When CsScCl3 in P63/mmc, #194 is calculated with r2SCAN, the formation energy is -2.28 eV/atom.
We ran PBE on Nb4SnB4S in P-6m2 and found that its formation energy is -0.70 eV/atom.
We ran r2SCAN on Ag6CdO8 in Fm-3m and found that its formation energy is -0.28 eV/atom.
We ran r2SCAN on Rb2CaPbO4 in C2/m, #12 and found that its formation energy is -1.81 eV/atom.
We ran r2SCAN on Sc3Al in P63/mmc, #194 and found that its formation energy is -0.29 eV/atom.
When SmZn2Ge2 in I4/mmm is calculated with PBE, the formation energy is -0.39 eV/atom.
We ran r²SCAN+rVV10 on brucite-type Mn(OH)2 and found that its formation energy is -1.42 eV/atom. Measurements on it find a formation enthalpy of -166.2 kcal/mol (298 K).
We ran r2SCAN on GdPd5Cd4 in P4/m and found that its formation energy is -0.54 eV/atom.
When Tl3PbF5 in P4/nmm is calculated with r²SCAN+rVV10, the formation energy is -2.11 eV/atom.
We ran r²SCANh on Ba2(SeO3)(SeO4) in P21/m and found that its formation energy is -1.95 eV/atom.
We ran r2SCAN on βII-Li2MnSiO4 and found that its formation energy is -2.55 eV/atom.
We ran r²SCAN+U on Pb2MnSiO6 in P21/m and found that its formation energy is -2.01 eV/atom.
When Sc3Mn2Ge3 in Cmcm is calculated with PBE, the formation energy is -0.60 eV/atom.
We ran HSEsol on Rb2AgIrBr6 in Fm-3m and found that its formation energy is -1.02 eV/atom.
When AcOs2P2 in I4/mmm, #139 is calculated with PBE, the formation energy is -0.74 eV/atom.
We ran r²SCAN+U on Li2Fe2WO8 in P1, #1 and found that its formation energy is -1.81 eV/atom.
We ran r2SCAN on Gd2FeCoI in P63/mmc, #194 and found that its formation energy is -0.54 eV/atom.
We ran r2SCAN on RbCd2Tl2 in I4/mmm, #139 and found that its formation energy is -0.07 eV/atom.
When Y2CuTe3Cl in P3m1, #156 is calculated with r2SCAN, the formation energy is -1.44 eV/atom.
We ran r2SCAN on BaNi2P2 in I4/mmm, #139 and found that its formation energy is -0.89 eV/atom.
We ran r²SCAN+rVV10 on Na4Ba3Bi4 in Immm, #71 and found that its formation energy is -0.86 eV/atom.
When MgAuIn in Pnma is calculated with r2SCAN, the formation energy is -0.41 eV/atom.
When CoMn3Te4 in P-42m, #111 is calculated with r²SCAN+rVV10, the formation energy is -0.39 eV/atom.
When K2MnF5 in P4/mmm, #123 is calculated with r²SCAN+U+rVV10, the formation energy is -2.98 eV/atom.